DFT results

[harmonic transition-state theory on r2SCAN+rVV10//rev-vdW-DF2] the reaction CH3CH2CH2CH2* → CH3CH2CHCH2* + H* on Ru(0001) (remark: the same calculation in rev-vdW-DF2 missed its lab check on barriers): log10 of the forward rate constant in s⁻¹ at 200 °C = 13.0, log10 of the forward rate constant in s⁻¹ at 300 °C = 13.1, log10 of the forward rate constant in s⁻¹ at 400 °C = 13.0, log10 of the reverse reaction rate per site in s⁻¹ at unit coverages and 300 °C = 6.8
[harmonic transition-state theory on RPBE//rev-vdW-DF2] HCOOH* + I* → HCOO* + HI* on Mo(321): common logarithm of the rate constant of the forward reaction in s⁻¹ per site, at 200 °C and unit coverages = 2.0, common logarithm of the rate constant of the forward reaction in s⁻¹ per site, at 300 °C and unit coverages = 4.0, common logarithm of the rate constant of the forward reaction in s⁻¹ per site, at 400 °C and unit coverages = 5.3, log10 of the reverse reaction rate per site in s⁻¹ at unit coverages and 300 °C = 11.0